Compound, Space group, Method, Formation enthalpy [eV per atom]
rhombohedral Ru₄BiYb₃O₁₄, R3̄m, r2SCAN meta-GGA, -2.01
C8H20N2O9, C2/c, r2SCAN+rVV10, -0.68
monoclinic Bi₂In₈Ag, C2/m, r2SCAN meta-GGA, 0.03
TlMnAs3S6, P31c, r2SCAN meta-GGA, -0.40
C15H10O2, P-1, r2SCAN+rVV10, -0.09
tetragonal Pd₄MgSr₂As₃, P4̄m2, r2SCAN meta-GGA, -0.84
cubic ZrNi₄Cu₃O₁₂, Im3̄, r2SCAN+U, -1.27
tetragonal Zn₂AuCu, I4̄m2, r2SCAN meta-GGA, -0.17